{"formula": "In₃Te", "sg": "Pnma", "xc": "DFT (LDA)", "remark": "doubtful: it includes the strain energy of another functional's geometry", "formation energy [eV per atom]": -0.11}
{"formula": "GaScN₂", "sg": "R3̄m", "xc": "DFT-HSE06", "formation energy [eV per atom]": -1.09}
{"formula": "LiNbO3-type NiTiO₃", "xc": "WC", "remark": "not the ground state; doubtful: it includes the strain energy of another functional's geometry", "formation energy [eV per atom]": -2.23, "observed": "NiTiO3 (R-3): formation enthalpy = -1202.4 kJ/mol, or -2.4924 eV/atom (298 K)"}
{"formula": "Cu3In2", "sg": "P-3m1", "xc": "vdW-DF3-opt1", "remark": "doubtful: it includes the strain energy of another functional's geometry", "formation energy [eV per atom]": 0.04}